Calculations on the AuCsSe₂Te(001) surface (space group C2/c, No. 15) (14.5 Å thick layer) with r²SCAN+D4 yield an ionization potential (IP) of 4.90 eV.
With PET-MAD-S 1.6+D3(BJ) (machine-learned potential), we obtain for KTlSe3 (space group Cmc21) a bulk modulus B of 21 GPa.
With GGA-PBEsol, we obtain for NiS₈Zr₄ (space group C2/m, No. 12) a minimum interatomic distance of 2.385 angstrom.
Calculations on N₈U₃W (space group Pm-3m, No. 221) with GGA-PBEsol (remark: doubtful: the cell and its end members may not have kept one structure) yield an E_mix (ref. UN₂ and WN₂, both Fm-3m) of 65.47 meV/atom.